DFT results

Ir$_4$As$_4$Se$_3$S (R3, No. 146) by PBEsol → enthalpy of formation -0.6 eV/atom
Al3BN2As2 (P3m1) by r2SCAN → enthalpy of formation -0.6 eV/atom
MgRh2 (Fd-3m) by PET-OMat-S (machine-learned potential) → enthalpy of formation -0.3 eV/atom
Ti$_3$Cu (Pm-3n, No. 223) by MACE-MPA-0 (machine-learned potential) → enthalpy of formation -0.1 eV/atom
La$_6$CuNi$_3$ (Amm2, No. 38) by MACE-MPA-0 (machine-learned potential) → enthalpy of formation -0.2 eV/atom
Mg2Zn3S4Te (R3m) by optB88-vdW (remark: doubtful: it includes the strain energy of another functional's geometry) → enthalpy of formation -1.0 eV/atom
Hf$_6$Mo$_3$TlIn$_2$ (Cmmm, No. 65) by LDA (remark: doubtful: it includes the strain energy of another functional's geometry) → enthalpy of formation -0.2 eV/atom
silver dicyanamide (Cmcm, No. 63) by MS1 (remark: doubtful: it includes the strain energy of another functional's geometry) → enthalpy of formation 0.5 eV/atom
Be$_2$Ge$_2$PBi$_3$ (C2, No. 5) by HSE06 → enthalpy of formation 0.1 eV/atom
HfZrN$_2$O (I4mm, No. 107) by LDA → enthalpy of formation -2.5 eV/atom
Ta$_2$NiAl$_3$ (R-3m, No. 166) by rVV10 → enthalpy of formation -0.5 eV/atom
Hg$_4$Si$_3$GeSe$_4$ (Cm, No. 8) by r2SCAN → enthalpy of formation 0.0 eV/atom